Simulation summary

compound & case & functional & remark & result \\
\hline
bare RuAl(110) & Cl atom (bonded to Si, and to Ru of the surface; one of 2 alike) of intact adsorbed SiMe2Cl2, coverage 1.00 per nm² & RPBE ΔSCF on r2SCAN+rVV10 geometries & its lab check passed, but had no case like this; at best metastable, as a reacted form is lower & binding energy Eb of the chlorine 2p3/2 level with respect to the Fermi energy after calibration to one experimental line 200.40 eV \\
bare NiAl(110) & Cl atom (bonded to Si; one of 2 alike) of intact adsorbed SiCl2, coverage 1.08 per nm² & PBEsol ΔSCF on r2SCAN+rVV10 geometries & its lab check passed, but had no case like this & binding energy Eb of the chlorine 2p3/2 level with respect to the Fermi energy after calibration to one experimental line 198.95 eV \\
adsorbate-free Ir(111) & Cl atom (in ClP; bonded to P) of reacted PCl3 (split into ClP (on Ir) and 2 × Cl (on Ir)), at a coverage of 0.98/nm² & PBEsol ΔSCF on r2SCAN+rVV10 geometries & its lab check passed, but had no case like this; other products may be lower & binding energy Eb of the chlorine 2p3/2 level with respect to the Fermi energy after calibration to one experimental line 198.88 eV \\
amorphous HfO2 bearing 6.7 OH groups per square nanometer & Cl atom (bonded to B; accepting an H bond from O; one of 2 alike) of intact adsorbed BCl3, at a coverage of 0.84/nm² & PBEsol ΔSCF on r2SCAN+rVV10 geometries & its lab check passed, but had no case like this; one small patch, and a learned potential made the glass; a bond of the surface opens & Cl 2p3/2 core-level binding energy (CLBE, from the surface's pre-adsorption vacuum level, aligned to one measured peak) 203.95 eV \\
clean Si(100)-p(2×2) with buckled dimers & Cl atom (bonded to Si of the surface) of reacted SiCl4 (split into Cl3Si (on Si) and Cl (on Si)), at a coverage of 0.85/nm² & PBEsol ΔSCF on r2SCAN+rVV10 geometries & its lab check passed, but had no case like this; other products may be lower & Cl 2p3/2 core-level binding energy (CLBE, from the surface's pre-adsorption vacuum level, aligned to one measured peak) 203.93 eV \\
adsorbate-free Cu(111) & Cl atom (bonded to Sb) of intact adsorbed SbCl3, at a coverage of 1.14/nm² & PBEsol ΔSCF on r2SCAN+rVV10 geometries & its lab check passed, but had no case like this; at best metastable, as a reacted form is lower; a charge-transfer final state, so the main line may lie higher & binding energy Eb of the chlorine 2p3/2 level with respect to the Fermi energy after calibration to one experimental line 197.90 eV \\
bare α-Al2O3(0001) & Cl atom (bonded to Ti, and to Al of the surface; Cl-Ti 2.47 Å, Cl-surface Al 2.27 Å) of intact adsorbed TiCl4, coverage 0.73 per nm² & r2SCAN ΔSCF on r2SCAN+rVV10 geometries & its lab check passed, but had no case like this; partly dissociated, with a bond stretched by over 18% & Cl 2p3/2 core-level binding energy (CLBE, from the surface's pre-adsorption vacuum level, aligned to one measured peak) 204.83 eV \\
β-Si3N4(0001) with 6.0 NH2 and 6.0 NH per nm² & Cl atom (in Cl4Mo; bonded to Mo; one of 4 alike) of the adsorbed product of the step N-H* + MoCl5 → N-MoCl4* + HCl, coverage 0.67 per nm² & PBEsol ΔSCF on r2SCAN+rVV10 geometries & its lab check passed, but had no case like this; the product may have lower forms & Cl 2p3/2 core-level binding energy (CLBE, from the surface's pre-adsorption vacuum level, aligned to one measured peak) 201.81 eV \\
α-quartz SiO2(0001) with a geminal silanol density of 9.7 nm⁻² & Cl atom (bonded to Ta; Cl-Ta 2.31 Å; one of 4 alike) of intact adsorbed TaCl5, at a coverage of 0.70/nm² & HSE06 ΔSCF on r2SCAN+rVV10 geometries & its lab check passed, but had no case like this & Cl 2p3/2 core-level binding energy (CLBE, from the surface's pre-adsorption vacuum level, aligned to one measured peak) 204.79 eV \\
gaseous phosphoryl chloride (POCl3) & Cl atom (bonded to P; one of 3 alike), isolated molecular species & r2SCAN ΔSCF on r2SCAN+rVV10 geometries & - & Cl 2p3/2 ionization potential (IP, relative to vacuum, aligned to one experimental line) 207.22 eV; Cl 2p3/2 core-level shift (CLS) from the line of Cl bound to H in gas-phase HCl -0.17 eV; initial-state component of the Cl 2p3/2 binding energy shift with respect to Cl bound to H in gaseous HCl 1.04 eV; Cl 2p3/2 core-level shift minus its initial-state part, relative to Cl bonded to H in gas-phase HCl -1.21 eV \\
adsorbate-free (111) surface of CoSi2 with Si/Co/Si as its top three atomic layers & Cl atom (bonded to Si; one of 2 alike) of intact adsorbed SiCl2, at a coverage of 0.91/nm² & r2SCAN ΔSCF on r2SCAN+rVV10 geometries & its lab check passed, but had no case like this & binding energy Eb of the chlorine 2p3/2 level with respect to the Fermi energy after calibration to one experimental line 198.91 eV \\
Ru(0001)-(2×2) with 0.25 ML of O in hcp sites & Cl atom (in Cl2Si; bonded to Si, and to Ru of the surface) of reacted SiHCl3 (split into Cl2Si (on O and Ru), H (on Ru) and Cl (on Ru)), at a coverage of 0.99/nm² & r2SCAN ΔSCF on r2SCAN+rVV10 geometries & its lab check passed, but had no case like this; other products may be lower & binding energy Eb of the chlorine 2p3/2 level with respect to the Fermi energy after calibration to one experimental line 198.82 eV \\
clean NiSi(010) (Pnma setting, b the shortest axis) & Cl atom (in Cl4W; bonded to W; one of 2 alike) of reacted WCl6 (split into Cl4W (on Ni and Si) and 2 × Cl (on Si)), at a coverage of 0.89/nm² & r2SCAN ΔSCF on r2SCAN+rVV10 geometries & its lab check passed, but had no case like this; the thin slab distorts; the surface is metastable, as it has a lower form; other products may be lower & binding energy Eb of the chlorine 2p3/2 level with respect to the Fermi energy after calibration to one experimental line 197.97 eV \\
clean C54 TiSi2(001) surface & Cl atom (bonded to 2 Ti of the surface) of reacted HCl (split into Cl (on Ti) and H (on Si and Ti)), at a coverage of 0.64/nm² & PBEsol ΔSCF on r2SCAN+rVV10 geometries & its lab check passed, but had no case like this; the thin slab distorts; the surface is metastable, as it has a lower form; includes a rearrangement of the slab; other products may be lower & binding energy Eb of the chlorine 2p3/2 level with respect to the Fermi energy after calibration to one experimental line 198.81 eV \\
bare Mo(110) & Cl atom (in Cl3MoO; bonded to Mo, and to 3 Mo of the surface) of the adsorbed product of the step MoOCl4 → MoOCl3* + Cl*, coverage 0.89 per nm² & RPBE ΔSCF on r2SCAN+rVV10 geometries & its lab check passed, but had no case like this; the product may have lower forms & binding energy Eb of the chlorine 2p3/2 level with respect to the Fermi energy after calibration to one experimental line 199.55 eV \\
bare Co(0001) & Cl atom (in Cl2Si; bonded to Si, and to Co of the surface) of reacted Si2Cl6 (split into Cl3Si2 (on Co) and 3 × Cl (on Co)), coverage 1.19 per nm² & RPBE ΔSCF on r2SCAN+rVV10 geometries & its lab check passed, but had no case like this; other products may be lower & binding energy Eb of the chlorine 2p3/2 level with respect to the Fermi energy after calibration to one experimental line 198.92 eV \\